DFT results

formula; symmetry; case; theory; remark; trap level Et − Ev (0/−) [eV]; trap depth Ec − Et (0/−) [eV]; trap level Et − Ev (−/2−) [eV]; trap depth Ec − Et (−/2−) [eV]
tetragonal lead titanate; P4mm; substitutional cobalt on the titanium site; r2SCAN with HSE06 band edges; "less sure for a partly filled d or f shell; the host's gap is unsure; this method missed its lab check"; 0.37; 2.69; 1.66; 1.40